Computed values

- Mg3SnN (Pm-3m): DFT (r2SCAN) shortest Mg–N bond length 2.18 Å, shortest Mg–Sn bond length 3.08 Å